First-principles data

Formula	Symmetry	Case	Functional	Remark	Result
amorphous In-Ga-Zn-O (In:Ga:Zn = 1:1:2)	-	O atom (bonded to 1 In and 3 Zn at 1.94 to 2.25 Å), non-defective cell, melt-quench realization 1	HSE06 on r2SCAN geometries	such values missed their lab check; a learned potential made the glass	¹⁷O C_Q 0.90 MHz
polar orthorhombic ZrO2 (space group Pca2_1) with 6.25% of the cations replaced by Gd and 6.25% by Ta	-	fully relaxed at zero stress, one Zr28Gd2Ta2O64 special quasirandom structure, uniform switching path that exchanges the polar and spacer layers	HSE06 on r2SCAN+rVV10 geometries	4f levels left out	theoretical Eg (at the transition state) 5.43 eV
substrate-free film of 4 cation layers cut parallel to (0001) from a wurtzite-type ZnO crystal (P63mc)	-	2×2 surface unit cell (36 Å²) with 2 each of OH⁻ and H⁺ adsorbed on the positive and negative sides, respectively	LDA on r2SCAN+rVV10 geometries	not checked against measurements	surface formation energy (mean of both faces, relative to the crystal and free H2O at 0 K) 0.49 J/m2; energy with respect to bulk wurtzite (P63mc) and gas-phase H2O at 0 K 137.0 meV per cation
elementary step C2H2* + O* → CHC* + OH* on Ru(10-15)	-	-	r2SCAN+rVV10//rev-vdW-DF2	the same calculation in rev-vdW-DF2 missed its lab check	Ea relative to separately adsorbed reactants 1.61 eV
pristine Mo(110)	-	C atom (bonded to 3 H and N; one of 2 alike) of intact adsorbed 1,3-dimethylimidazol-2-ylidene, adsorbed at an areal density of 0.89/nm²	PBEsol ΔSCF on r2SCAN+rVV10 geometries	not checked against measurements	core-level C 1s binding-energy shift (relative to C bonded to 3 H and N in gaseous IMe, after adding the adsorbate-free surface's work function) -0.98 eV
Si4O5N2 in non-crystalline form	-	one N2 molecule, most favorable site in one cell, center to nearest glass atom 2.83 Å before insertion, shortest contact after insertion 2.75 Å for N–O, no thermal motion	r2SCAN+rVV10	a learned potential made the glass	highest harmonic normal-mode frequency of the gas species with the glass network fixed 2490 1/cm; harmonic vibrational frequency of the guest's 2nd highest mode with the glass atoms frozen 190 1/cm; guest harm. vib. freq. (3rd highest, glass fixed) 180 1/cm; 4th highest harmonic vibrational wavenumber of the guest in the rigid glass 120 1/cm; 5th highest harmonic vibrational wavenumber of the guest in the rigid glass 110 1/cm; 6th highest harmonic vibrational wavenumber of the guest in the rigid glass 80 1/cm
extra Sb atom in organosilicate glass (SiCOH) with CH2 as a quarter of its bridges	-	q = 0, mean over supercells	r2SCAN	not checked against measurements; the glass is a bond-switching model; a lower path may be missing; an electronic state is unsure	diffusion barrier for 10 Å of travel starting at the global-minimum site 2.05 eV
a free-standing (110) film of 6 cation layers cut from tetragonal (P42/nmc) Hf0.5Zr0.5O2	-	indexed on a 3.6 × 3.6 × 5.2 Å cell, Hf and Zr in alternate planes, bare	r2SCAN+rVV10	not checked against measurements; it may have no barrier to the lower form; only metastable	surface formation energy (mean of both faces) 2.19 J/m2; total energy relative to the bulk m-phase (P21/c) 693.1 meV per cation; ΔE above the lowest-energy configuration found for the same film 175 meV per cation; vacuum-level difference ΔE_vac between the two sides (absolute value) 0.01 eV
clean Si(111)-2×2 with adatoms	-	reaction SiHCl3(g) → SiCl3* + H* (dissociative adsorption; SiCl3 goes to the Si rest atom and H to the Si adatom) at an adatom and the nearest rest atom (bare Si and bare Si), 1.54 nm² supercell	transition-state theory on r2SCAN+rVV10	this method missed its lab check on barriers; a barrierless path may exist	log10(kf/s⁻¹) at 800 °C starting from the adsorbed pre-reaction complex 10.2; log10(kf/s⁻¹) at 1000 °C starting from the adsorbed pre-reaction complex 10.4
amorphous In-Ga-Zn-O (In:Ga:Zn = 1:3:2)	-	13 non-hydroxyl O atoms (those within 4 Å of the defect) at interstitial H (charge +1; as a hydroxyl; nearest metals Zn at 2.5 Å, In at 2.7 Å, Zn at 2.8 Å, Ga at 3.0 Å and Zn at 3.0 Å)	r2SCAN	not checked against measurements; a learned potential made the glass; without the cell's charged background, about 0.2 eV higher per unit of positive charge	mean initial-state O 1s core-level shift (CLS) in binding energy vs. the same atoms without the defect 0.15 eV
interstitial oxygen in amorphous indium gallium zinc oxide (In:Ga:Zn = 5:1:3)	-	at a site where it rests at charge 0 as a peroxide ion, with O bonded to Ga at 2.03 Å, Zn at 2.14 Å, In at 2.37 Å, and O bonded to Zn at 2.13 Å, Zn at 2.21 Å, In at 2.31 Å, Fermi level at the conduction band minimum, against ½O2	HISS	a learned potential made the glass; not checked against measurements, and a related check on crystals missed; one site in one model	E^f (q = 0) 0.61 eV; E^f (q = -2) -1.43 eV
one H2 molecule on free-standing graphene with a divacancy	-	-	RPBE-D3(0) on r2SCAN+rVV10 geometries	r2SCAN+rVV10 missed its lab check on the few such cases measured; the molecule can also react with the sheet; partly strain, at r2SCAN+rVV10's lattice constant	saddle-point energy for passage through the sheet, referenced to the gas phase 4.49 eV; diffusion barrier through the sheet, starting from the physisorption site 4.55 eV
acid dissociation [Ba(H2O)9]²⁺ ⇌ [Ba(OH)(H2O)7]⁺ + H2O + H⁺ in water	-	-	PBE0-D3(BJ)/SMD//B3LYP-D4 with 12 explicit outer waters	the same calculation in ωB97M-V/SMD missed its lab check; the method's mean absolute error on like measurements is 2.2 log units	pKa (25 °C) 11.3
interstitial O in amorphous InGaZnO4	-	at a site where it rests at charge 0 as a peroxide ion, with O bonded to Zn at 1.97 Å, Zn at 2.02 Å, In at 2.52 Å, and O bonded to Ga at 1.92 Å, In at 2.23 Å, Fermi level at the conduction band minimum, against ½O2	r2SCAN	a learned potential made the glass; not checked against measurements, and a related check on crystals missed; one site in one model	E^f (q = 0) 0.80 eV; E^f (q = -2) -0.56 eV
amorphous SiO2 with 4.1 OH per nm²	-	reaction BuNH2 → C4H10N* + H* (by N-H scission, opening one of the surface's Si-O bonds; BuNH2 = butylamine), 1.45 nm² cell	rev-vdW-DF2//r2SCAN+rVV10	not checked against measurements; one patch of a glass that a learned potential made; the slab has a lower form	reaction energy before product desorption, relative to the separated reactants -0.41 eV
CuP2	P21/c	-	RPBE//rev-vdW-DF2	not checked against measurements	formation enthalpy at 298 K including harmonic vibrational contributions, with solid Cu and black phosphorus as reference states -0.137 eV per atom
rutile TiO2	P42/mnm	Be on Ti's site, with the pure elements as reservoirs	HSE06	a hybrid suits this metal reservoir poorly; not checked against measurements	ΔHf (EF = E_VBM + Eg/2) 4.92 eV; lowest-formation-energy charge state at midgap -2 e; defect formation energy at the valence band maximum (q = +2) 4.11 eV; defect formation energy at the valence band maximum (q = -2) 8.33 eV
7-layer stack of H-MoTe2 in AbA BcB CaC AbA BcB CaC AbA stacking	-	bottom-up stacking notation, uppercase anions	r2SCAN+rVV10	not checked against measurements	V_2 − V_1 (mean electrostatic potential at each layer's atoms, layers numbered from the bottom) -44.6 mV; electron transfer into layer 2 from the underlying layer 1 1.44 ×10¹² cm⁻²; V_3 − V_2 (mean electrostatic potential at each layer's atoms, layers numbered from the bottom) -52.9 mV; electron transfer into layer 3 from the underlying layer 2 1.57 ×10¹² cm⁻²; V_4 − V_3 (mean electrostatic potential at each layer's atoms, layers numbered from the bottom) -53.4 mV; electron transfer into layer 4 from the underlying layer 3 1.58 ×10¹² cm⁻²
monoclinic ZrO2	P21/c, No. 14	iron at the zirconium position, charge 0, spin 2, about C1 symmetry, nucleus: O with 1 Fe at 1.88 Å and 2 Zr at 2.10 Å, 1.88 Å from the atom with the most spin	DD-PBE0 on HSE06 geometries	the ground state is unsure	¹⁷O isotropic hyperfine coupling constant -4.50 MHz; ¹⁷O anisotropic HFCC A_aniso (A∥ = A_iso + 2A_aniso) 3.63 MHz; e²qQ/h for ¹⁷O -5.79 MHz; ∫(ρ↑ − ρ↓) dV over the atom's Voronoi cell -0.018 electrons
gas-phase ion-pair formation e⁻ + Te(SiMe3)Cl → Te(SiMe3)⁺ + Cl⁻ + e⁻	-	-	B2GP-PLYP-D3(BJ)//ωB97X-D3(BJ)	not checked against measurements	thermodynamic threshold (T = 0 K) 6.92 eV
gaseous Mo(SiH3)F5⁻	-	doublet, anion of: pentafluoro(silyl)molybdenum	ωB97X-D3(BJ)	-	molybdenum–silicon distance 2.512 angstrom; minimum Mo–F distance between central atom and ligand 1.858 angstrom; largest Mo–F separation between centre and ligand 1.931 angstrom; smallest F–Mo–F bond angle 78 deg; max. bond angle F-Mo-F 170 deg; smallest angle between Mo–F and Mo–Si bonds at the same Mo atom 68 deg
O vacancy near the amorphous ZrO2/amorphous SiO2 interface	-	1.2 Å into the amorphous ZrO2 from interface 1, total charge +2, reaction: H in the O vacancy + H on a nearby anion → the vacancy + H2	HISS	one path at one site in one model; an end point may not be fully relaxed; not checked against measurements	energy of the final state relative to the initial state -0.55 eV
Al	Fm-3m, No. 225	{100}-microfaceted close-packed step (A step) on the (111) surface, non-reconstructed (223) vicinal slab, 1 ML step height, 11.5 Å terrace width	r2SCAN+rVV10 on rescaled PBEsol geometries	this method missed its lab check; not converged with the slab's thickness or the k-mesh	formation energy per step-edge period 278 meV; step formation energy β per unit length 98.8 meV/Å
gaseous [InBr3]2	-	name: indium tribromide dimer	binary-encounter-Bethe (BEB) theory on Hartree-Fock orbitals with an ωB97M-V threshold	not checked against measurements	electron-impact total ionization cross section (TICS) at 100 eV 27.3 Å²; electron-impact total ionization cross section (TICS) at 200 eV 21.2 Å²; electron-impact total ionization cross section (TICS) at 500 eV 12.3 Å²; electron-impact total ionization cross section (TICS) at 1000 eV 7.49 Å²